Calculated properties

orthorhombic Ta$_{2}$PtPd in Cmmm, #65; hybrid DFT (HSE06); transverse speed of sound in a polycrystal: 2.502 km/s; elastic Debye temperature: 330.5 K
tetragonal Ba$_{2}$Cd$_{2}$P$_{2}$O in I4/mmm, #139; DFT (r2SCAN) (remark: without LO-TO splitting); highest zone-center phonon: 360 cm⁻¹
cubic Ti$_{6}$PtGa in Pm$\bar{3}$, #200; DFT (LDA) (remark: doubtful: it includes the strain energy of another functional's geometry); formation energy: -0.53 eV per atom
orthorhombic CaYPd$_{6}$Au$_{4}$ in Immm, #71; MS-PBEl; density of states within about 0.4 eV of the Fermi level: 0.536 states/eV per atom
monoclinic ordered Si$_{0.5}$Sn$_{0.25}$Ge$_{0.25}$ in Cc, #9, -2% [001] uniaxial strain; HSEsol (remark: without LO-TO splitting); highest zone-center phonon: 512 cm⁻¹
GeSe2O6 in P21/c; DFT (PBEsol); formation energy: -1.13 eV per atom
tetragonal RbNa$_{2}$TaSe$_{4}$ in I$\bar{4}$2m, #121, under an applied pressure of 4 GPa; DFT (PBEsol); volume: 26.5 Å³ per atom
Mg3CdO4 in P-6m2, on the lattice of Mg3ZnO4; DFT (PBEsol); calculated smallest direct gap: 1.631 eV
monoclinic GaCl in C2/m, #12, +1.2% [100]/[010] shear strain; rVV10 (remark: doubtful: it relaxed to a cell whose proportions differ from the given one's by over 8%; without LO-TO splitting); highest zone-center phonon: 291 cm⁻¹
rhombohedral MgZrN$_{2}$ in R$\bar{3}$m, #166, +1% biaxial strain parallel to (0001); DFT (PBEsol); energy relative to the unstrained cell: 3.342 meV/atom; mean in-plane stress, positive in tension: 4.886 GPa
tetragonal ordered Sr$_{0.5}$Ca$_{0.5}$ZnCl$_{4}$ in I$\bar{4}$, #82, +3.6% [001]/[110] shear strain; DFT (r2SCAN); calculated smallest direct gap: 5.140 eV
trigonal AgAlS$_{2}$ in P3m1, #156, +3.38% [0001]/[11$\bar{2}$0] shear strain; DFT (r2SCAN); calculated smallest direct gap: 2.370 eV; vs experiment: unstrained AgAlS2 (chalcopyrite, I-42d): band gap 3.13 eV
orthorhombic BaSrCaF$_{6}$ in Imm2, #44; DFT (PBEsol); volume: 16.1 Å³ per atom
trigonal Mo$_{6}$Sn$_{2}$O in P$\bar{3}$m1, #164; r2SCAN+rVV10 (remark: doubtful: it includes the strain energy of another functional's geometry); formation energy: -0.05 eV per atom
Ca2O2Br3 in C2/m; optB86b-vdW (remark: doubtful: it includes the strain energy of another functional's geometry); formation energy: -1.93 eV per atom
orthorhombic BeZnTe$_{2}$ in Pmn2$_{1}$, #31; hybrid DFT (HSE06); calculated smallest direct gap: 2.671 eV